Computed values

Within r2SCAN ΔSCF on r2SCAN+rVV10 geometries, a surface Zn atom (bonded to 4 O; 1.3 Å below the adsorbate-free surface's top heavy atom; one of 3 alike) beside the adsorbed product of the step OH* + EtSH → SEt* + H2O on hydroxylated wurtzite ZnO(0001), with 5.6 bridging OH per nm² (coverage 0.92 per nm²) (remark: its lab check passed, but had no case like this; the slab has an unscreened polarization field; the product may have lower forms) is found to have a final-state relaxation term in BE(Zn 2p3/2) − BE(substrate Zn 2p3/2) of 0.16 eV.